Simulation summary

[LAK on r²SCAN geometries] low-density non-crystalline InGaZnO4 (mass density 5.24 g/cm³), O atom (bonded to 2 In, 1 Ga and 1 Zn; 3.24 Å from the defect) at an O vacancy (charge 0; the missing O was bonded to 2 In and 1 Ga; nearest metals In at 1.7 Å, In at 1.8 Å, Ga at 2.2 Å, Ga at 2.9 Å and In at 3.4 Å) (remark: such values missed their lab check; a learned potential made the glass): ¹⁷O quadrupole coupling C_Q (eQV_zz/h) = -1.70 MHz